Calculated properties

compound & system & theory & remark & C_Q (e²qQ/h) of ²H [MHz] & quadrupole asymmetry parameter η \\
\hline
amorphous In-Ga-O with In:Ga = 1:1 & H atom (neighbours Ga at 1.54 Å (which has 3 O); nearest O at 2.66 and 2.68 Å) at an O vacancy holding one H (charge -1; as H on metal; the missing O was bonded to 2 In and 1 Ga; nearest metals In at 1.8 Å, In at 2.1 Å, Ga at 2.1 Å, In at 3.7 Å and Ga at 3.7 Å) & r2SCAN & such values missed their lab check, which had only other elements; a learned potential made the glass; metals trap two of the electrons, and in HSE06 such forms are almost never as stable as charge +1 & 0.082 & 0.08 \\
amorphous Ga-Zn oxide (Ga:Zn = 2:1) & H atom (neighbours Ga at 1.58 Å (which has 3 O); nearest O at 2.62 and 2.75 Å) at an O vacancy holding one H (charge +1; as H on metal; the missing O was bonded to 2 Ga and 1 Zn; nearest metals Ga at 1.8 Å, Zn at 2.2 Å, Ga at 2.8 Å, Ga at 3.1 Å and Ga at 3.3 Å) & r2SCAN & such values missed their lab check, which had only other elements; a learned potential made the glass & 0.071 & 0.04 \\
amorphous In-Ga-Zn-O (In:Ga:Zn = 4:2:3) & H atom (of a hydroxyl; nearest O at 0.977 and 1.99 Å; its O has Ga at 1.97 Å (which has 4 O), Zn at 1.97 Å (4 O), In at 2.33 Å (6 O)) at interstitial H (charge -1; as a hydroxyl; nearest metals Ga at 2.4 Å, Zn at 2.5 Å, Ga at 2.8 Å, Ga at 2.9 Å and In at 3.0 Å) & LAK on r2SCAN geometries & such values missed their lab check, which had only other elements; a learned potential made the glass; it may ionize in a larger cell; metals trap two of the electrons, and in HSE06 such forms are almost never as stable as charge +1; includes a lasting rearrangement of the glass & 0.259 & 0.07 \\
amorphous In-Ga-Zn-O (In:Ga:Zn = 2:3:1) & H atom (neighbours Ga at 1.68 Å (which has 4 O), In at 1.97 Å (5 O); nearest O at 2.51 and 2.56 Å) at an O vacancy holding two H (charge +2; as one H on metal and a hydroxyl; the missing O was bonded to 1 In and 2 Ga; nearest metals Ga at 2.0 Å, In at 2.0 Å, Ga at 2.5 Å, Zn at 3.5 Å and Ga at 3.5 Å) & HSE06 on r2SCAN geometries & such values missed their lab check, which had only other elements; a learned potential made the glass & 0.066 & 0.25 \\
amorphous In-Ga-Zn-O (In:Ga:Zn = 1:1:2) & H atom (of a hydroxyl; nearest O at 0.966 and 2.62 Å; its O has Zn at 1.91 Å (which has 4 O), Zn at 2.05 Å (5 O)) at interstitial H (charge -1; as a hydroxyl; nearest metals Zn at 2.5 Å, Zn at 2.6 Å, Ga at 2.9 Å, In at 3.4 Å and Ga at 3.5 Å) & r2SCAN & such values missed their lab check, which had only other elements; a learned potential made the glass; metals trap two of the electrons, and in HSE06 such forms are almost never as stable as charge +1 & 0.303 & 0.06 \\
amorphous In-Ga-Zn-O (In:Ga:Zn = 10:1:1) & H atom (of a hydroxyl; nearest O at 0.992 and 1.69 Å; its O has In at 2.12 Å (which has 6 O), In at 2.12 Å (5 O)) at interstitial H (charge -1; as a hydroxyl; nearest metals In at 2.6 Å, In at 2.6 Å, In at 2.6 Å, In at 2.7 Å and In at 3.4 Å) & LAK on r2SCAN geometries & such values missed their lab check, which had only other elements; a learned potential made the glass; it may ionize in a larger cell; metals trap two of the electrons, and in HSE06 such forms are almost never as stable as charge +1 & 0.208 & 0.10 \\
a-InGaZnO4 at a low density of 5.53 g/cm³ & H atom (neighbours Ga at 1.56 Å (which has 3 O), In at 2.31 Å (4 O); nearest O at 2.58 and 2.76 Å) at an O vacancy holding one H (charge -1; as H on metal; the missing O was bonded to 1 In and 2 Ga; nearest metals Ga at 1.6 Å, In at 2.3 Å, Ga at 2.6 Å, Zn at 3.5 Å and Ga at 3.5 Å) & r2SCAN & such values missed their lab check, which had only other elements; a learned potential made the glass; metals trap two of the electrons, and in HSE06 such forms are almost never as stable as charge +1; includes a lasting rearrangement of the glass & 0.076 & 0.12 \\
In2O3 with an amorphous structure & H atom (of a hydroxyl; nearest O at 0.993 and 1.65 Å; its O has In at 2.20 Å (which has 4 O), In at 2.50 Å (6 O), In at 2.52 Å (6 O)) at interstitial H (charge -1; as a hydroxyl; nearest metals In at 2.3 Å, In at 2.6 Å, In at 2.7 Å, In at 2.8 Å and In at 3.0 Å) & LAK on r2SCAN geometries & such values missed their lab check, which had only other elements; a learned potential made the glass; it may ionize in a larger cell; metals trap two of the electrons, and in HSE06 such forms are almost never as stable as charge +1; includes a lasting rearrangement of the glass & 0.208 & 0.12 \\
amorphous In-Ga-O with In:Ga = 2:1 & H atom (neighbours In at 1.94 Å (which has 5 O), In at 1.94 Å (5 O); nearest O at 2.52 and 2.60 Å) at an O vacancy holding one H (charge +1; as H on metal; the missing O was bonded to 3 In and 1 Ga; nearest metals In at 2.1 Å, Ga at 2.1 Å, In at 2.4 Å, In at 2.6 Å and In at 3.3 Å) & r2SCAN & such values missed their lab check, which had only other elements; a learned potential made the glass & 0.036 & 0.89 \\
amorphous In-Zn-O with In:Zn = 1:1 & H atom (of a hydroxyl; nearest O at 1.008 and 1.60 Å; its O has Zn at 2.04 Å (which has 4 O), In at 2.21 Å (6 O), In at 2.25 Å (6 O)) at interstitial H (charge +1; as a hydroxyl; nearest metals In at 2.3 Å, Zn at 2.5 Å, In at 2.6 Å, In at 2.6 Å and In at 2.9 Å) & r2SCAN & such values missed their lab check, which had only other elements; a learned potential made the glass & 0.176 & 0.14 \\
amorphous In-Ga-Zn-O (In:Ga:Zn = 5:1:3) & H atom (neighbours Ga at 1.70 Å (which has 3 O), In at 2.39 Å (5 O); nearest O at 2.66 and 2.84 Å) at an O vacancy holding one H (charge +1; as H on metal; the missing O was bonded to 2 In, 1 Ga and 1 Zn; nearest metals Ga at 2.0 Å, In at 2.3 Å, In at 2.5 Å, Zn at 2.5 Å and In at 3.4 Å) & r2SCAN & such values missed their lab check, which had only other elements; a learned potential made the glass & 0.044 & 0.22 \\
amorphous In-Zn oxide (In:Zn = 2:1) & H atom (neighbours In at 1.91 Å (which has 5 O), In at 1.92 Å (5 O); nearest O at 2.46 and 2.51 Å) at interstitial H (charge -1; as H on metal; nearest metals In at 1.9 Å, In at 1.9 Å, In at 3.0 Å, In at 3.1 Å and In at 3.4 Å) & LAK on r2SCAN geometries & such values missed their lab check, which had only other elements; a learned potential made the glass; the structure isn't a minimum in HSE06; usually not the lowest form at this charge & 0.038 & 0.61 \\
amorphous In-Ga-Zn-O (In:Ga:Zn = 1:1:4) & H atom (of a hydroxyl; nearest O at 0.977 and 2.07 Å; its O has Zn at 2.16 Å (which has 5 O), In at 2.20 Å (6 O), In at 2.26 Å (6 O)) at interstitial H (charge +1; as a hydroxyl; nearest metals Zn at 2.5 Å, Zn at 2.5 Å, In at 2.6 Å, Zn at 2.7 Å and In at 2.7 Å) & r2SCAN & such values missed their lab check, which had only other elements; a learned potential made the glass; includes a lasting rearrangement of the glass & 0.262 & 0.02 \\
amorphous In-Ga-Zn oxide (In:Ga:Zn = 2:2:1) & H atom (of a hydroxyl; nearest O at 0.973 and 2.05 Å; its O has Ga at 1.86 Å (which has 4 O), In at 2.31 Å (6 O), Zn at 2.39 Å (5 O)) at interstitial H (charge +1; as a hydroxyl; nearest metals Ga at 2.4 Å, In at 2.5 Å, Zn at 2.8 Å, Ga at 2.9 Å and In at 3.4 Å) & r2SCAN & such values missed their lab check, which had only other elements; a learned potential made the glass & 0.275 & 0.05 \\
amorphous Ga2O3 & H atom (neighbours Ga at 1.62 Å (which has 4 O), Ga at 2.04 Å (4 O), Ga at 2.18 Å (4 O); nearest O at 2.44 and 2.45 Å) at an O vacancy holding one H (charge +1; as H on metal; the missing O was bonded to 3 Ga; nearest metals Ga at 1.7 Å, Ga at 2.0 Å, Ga at 2.0 Å, Ga at 2.9 Å and Ga at 3.1 Å) & HSE06 on r2SCAN geometries & such values missed their lab check, which had only other elements; a learned potential made the glass & 0.070 & 0.35 \\
amorphous In-Ga-Zn oxide (In:Ga:Zn = 3:1:2) & H atom (of a hydroxyl; nearest O at 0.988 and 1.72 Å; its O has In at 2.11 Å (which has 5 O), In at 2.14 Å (6 O)) at interstitial H (charge +1; as a hydroxyl; nearest metals In at 2.4 Å, In at 2.6 Å, In at 2.8 Å, In at 2.9 Å and In at 3.4 Å) & r2SCAN & such values missed their lab check, which had only other elements; a learned potential made the glass & 0.224 & 0.08 \\